First-principles data

[r²SCAN+rVV10] amorphous GeSe2 network, reaction Se-Se + CH3OH → Se-OCH3 + H-Se of one molecule with one Se-Se bond, one bond chosen as typical (2.35 Å), attacked Se coordinated by 1 Se and 1 Ge, leaving Se by 1 Se and 1 Ge, angle to the bond 100° (remark: not checked against measurements; a learned potential made the glass): energy of the molecule beside the bond before it reacts (relative to the free gas and the empty glass) = -0.47 eV
[ωB97M-V//ωB97X-D3(BJ)] gas-phase protolysis Hf(N(CH3)2)3Cp + HI → Hf(N(CH3)2)3I + CpH: Eckart tunneling factor at the highest transition state (100 °C) = 1, Eckart tunneling factor at the highest transition state (200 °C) = 1, Eckart tunneling factor at the highest transition state (300 °C) = 1, Eckart tunneling factor at the highest transition state (400 °C) = 1
[r²SCAN+rVV10] GaN(000-1) with adsorbed H, reaction NH2(g) + H* → NH3(g) (abstraction by a radical) at a surface N atom, 3/4 ML H, 1.05 nm² supercell: zero-point correction to the activation barrier (from the adsorbed state) = -0.07 eV, zero-point correction to the transition-state energy (relative to the separated reactants) = -0.02 eV, zero-point correction to the adsorption energy before reaction = 0.05 eV, zero-point correction to the reaction energy (from the separated reactants to the separated products) = 0.09 eV
[DFT-r2SCAN] CuAu-I ordered As2GaIn, pair made of a Zn atom occupying a Ga lattice site and a Te atom occupying an As lattice site, atomically ordered alloy, global-minimum geometry for each charge state q (remark: not checked against measurements): lowest principal value of the elastic dipole (positive if it expands the crystal) (charge 0) = 4.3 eV, middle principal value of the elastic dipole (positive if it expands the crystal) (charge 0) = 4.3 eV, highest principal value of the elastic dipole (positive if it expands the crystal) (charge 0) = 5.6 eV